LiTaIr2 in Fm-3m, (331) surface
functional: r²SCAN
surface formation energy: 2.79 J m-2

BaMg(PO₄)F in P2₁/c, #14
functional: HSE06
theoretical band gap: 6.81 eV